Within DFT-HSE06, Mg₂NiPd₃Al₂ intermetallic (space group I4mm) is found to have a calculated band-gap energy of 0.00 eV.

Within N12, Ba₂CrSbO₆ (space group Fm3̄m) (biaxially strained by +1.5% in the (111) plane) (remark: doubtful: the gap is so narrow that the bands may be crossed or inverted) is found to have a calculated band-gap energy of 0.09 eV.

Within DFT-PBEsol, NaZr₂SbTe₂ (space group R3̄m) is found to have a formation energy from the elements of -0.85 eV/atom.

ordered In₀.₅Ga₀.₅SbO₄ (space group P1̄) was studied in DFT (LDA), where its hole effective mass mh* harmonically averaged over directions equals 1.589 m_0 and its ω_max(Γ) of the simulation cell equals 750.5 1/cm.